Computed values

V9Ga2Sn (No. 47) by r2SCAN -> tin electric field gradient (Vzz) 1.20 ×10²¹ V/m², EFG asymmetry parameter η at the Sn site 0.68
Sc6Ga2ON (No. 225) by r2SCAN -> unscreened Drude plasma energy 3.27 eV, lowest plasmon excitation energy 0.70 eV, transparency bandwidth above the plasmon resonance 0.00 eV, plasmonic figure of merit −ε′/ε″ at 633 nm 0.10, solar absorptance of an opaque sample 51 %, T_lum (film thickness 10 nm) 24 %